Computed values

Rh4Pt5(110) surface in I4/mmm, tetragonal, 11.6 Å film by TASK → density of states N(E) averaged over approximately E_F ± 0.2 eV 1.781 states/eV per atom
TaCrAlC(10-10) surface in P63mc, hexagonal, 12.9 Å film by DFT (PBEsol) → density of states N(E) averaged over approximately E_F ± 0.2 eV 0.688 states/eV per atom, spin polarisation of the electronic states near the Fermi level 8.50 %, largest on-site spin moment 1.999 Bohr magnetons
Mn6Ga5Al(010) surface in Cmmm, orthorhombic, 11.4 Å film by DFT (PBEsol) → density of states N(E) averaged over approximately E_F ± 0.2 eV 0.657 states/eV per atom, spin polarisation of the electronic states near the Fermi level -2.96 %, largest on-site spin moment 2.947 Bohr magnetons
VNi3, (10-10)-oriented film, about 8 Å thick by HSE06 hybrid DFT → density of states N(E) averaged over approximately E_F ± 0.2 eV 0.368 states/eV per atom